Computed values

formula  symmetry  system  theory  mean screening shift of the Ga 2p3/2 core level [eV]
tetragonal Ga7AgCa2  P-4m2, No. 115  element: Ga  r2SCAN meta-GGA  0.00